{"formula": "melt-quenched amorphous Si0.73Al0.27O1.33N0.35", "xc": "r2SCAN+rVV10", "remark": "a learned potential made the glass; this method failed its lab check; its conductivities tend to be low", "Allen-Feldman thermal conductivity (100 K) [W/(m K)]": 0.455, "Allen-Feldman thermal conductivity (150 K) [W/(m K)]": 0.675, "Allen-Feldman thermal conductivity (200 K) [W/(m K)]": 0.837, "Allen-Feldman thermal conductivity (250 K) [W/(m K)]": 0.956, "Allen-Feldman thermal conductivity (400 K) [W/(m K)]": 1.17, "Allen-Feldman thermal conductivity (500 K) [W/(m K)]": 1.24}
{"formula": "melt-quenched amorphous ZrO2–TiO2–SiO2 (39 mol% ZrO2, 35 mol% TiO2, 26 mol% SiO2)", "xc": "r2SCAN with HSE06's shift", "remark": "a learned potential made the glass", "calculated Tauc gap [eV]": 4.520, "refractive index at 633 nm": 2.048}
{"formula": "melt-quenched amorphous (HfO2)0.824(Nb2O5)0.176", "xc": "r2SCAN with HSE06's shift", "remark": "a learned potential made the glass", "calculated Tauc gap [eV]": 4.258, "refractive index at 633 nm": 2.151}
{"formula": "melt-quenched amorphous Si53B28N12O7 (at.%, ρ = 2.151 g/cm³)", "xc": "r2SCAN with HSE06's shift", "remark": "a learned potential made the glass; this method failed a lab check: refractive index", "refractive index at 633 nm": 3.339}
{"formula": "amorphous La59Nb41 oxide", "xc": "r2SCAN+rVV10", "remark": "a learned potential made the glass", "Cahill-Pohl minimum thermal conductivity at 300 K [W/(m K)]": 0.74, "Cahill-Pohl minimum thermal conductivity at high temperature [W/(m K)]": 0.80, "longitudinal speed of sound [km/s]": 4.41, "transverse speed of sound [km/s]": 2.20}
{"formula": "amorphous ZrO2", "case": "Gd on Zr's site, mean over sites", "xc": "r2SCAN", "remark": "the same calculation in HSE06 failed its lab check; a learned potential made the glass", "transition level above valence band (0/-1) [eV]": 0.34}
{"formula": "amorphous Si86Mg14 oxynitride with 20% N", "xc": "r2SCAN+rVV10", "remark": "a learned potential made the glass", "harmonic heat capacity (500 K) [J/(g K)]": 0.980, "harmonic heat capacity (600 K) [J/(g K)]": 1.04}
{"formula": "amorphous Si58Al15B14Sr13 oxynitride with 50% N", "xc": "r2SCAN+rVV10", "remark": "a learned potential made the glass", "mean Born charge (Al) [e]": 2.73, "mean Born charge (B) [e]": 1.96, "mean Born charge (N) [e]": -2.22, "mean Born charge (O) [e]": -1.89, "mean Born charge (Si) [e]": 3.14, "mean Born charge (Sr) [e]": 2.49}